{"compound": "ordered KSn0.5Ge0.5Sb", "space_group": "P3m1", "system": "point defect Bi_Sn (site 1 of 2), 1 in 8", "method": "PBE0", "remark": "doubtful", "calculated HOMO-LUMO gap [eV]": 0.000, "net magnetic moment of the simulation cell (spin only) [Bohr magnetons]": 0.000, "maximum spin magnetic moment on a single atom [Bohr magnetons]": 0.000}